elementary step C2H4* → CH2CH* + H* on O-covered Mo(110) with 8.0 preadsorbed O atoms per nm², surface cell area 1.12 nm²
functional: harmonic transition-state theory on r2SCAN+rVV10//rev-vdW-DF2
remark: the same calculation in rev-vdW-DF2 missed its lab check on clean surfaces' barriers; the layer rearranges into a higher form than its reference, and a lower one may exist; any barrier to entering the layer is left out
log10(sr) at 300 °C, with sr the reactive sticking coefficient without blocking by the layer: 0.0

O2* → 2 O* on O-precovered Ru(10-15) (8.9 O/nm²), surface cell area 1.35 nm²
functional: harmonic transition-state theory on RPBE//rev-vdW-DF2
remark: the layer rearranges into a higher form than its reference, and a lower one may exist; the search may have missed a lower arrangement of the layer; any barrier to entering the layer is left out
log10(sr) at 300 °C, with sr the reactive sticking coefficient without blocking by the layer: -1.6

the reaction Rh(CH2CHCH2)3* → Rh(CH2CHCH2)2* + CH2CHCH2* on Rh(111) precovered with 12.7 H per nm², 1.57 nm² cell
functional: harmonic transition-state theory on optB88-vdW//rev-vdW-DF2
remark: the same calculation in rev-vdW-DF2 missed its lab check on clean surfaces' barriers; any barrier to entering the layer is left out; DFT didn't follow the whole path; may be too fast, as any rise to the separated fragments isn't counted
log10(sr) at 300 °C, with sr the reactive sticking coefficient without blocking by the layer: 0.0

the reaction Ir(MeCp)(chd)* → Ir(cyclo[C(CH2)CHCHCHCH])(chd)* + H* on Ir(111) precovered with 5.6 NH per nm², 1.61 nm² cell, chd: 1,3-cyclohexadiene
functional: harmonic transition-state theory on RPBE//rev-vdW-DF2
remark: the layer has a lower arrangement that the search missed; the barrier may be too high, as the path starts above the reactants' lowest state; the search may have missed a lower arrangement of the layer; may be too fast, as any rise to the separated fragments isn't counted
log10(sr) at 300 °C, with sr the reactive sticking coefficient without blocking by the layer: -19.5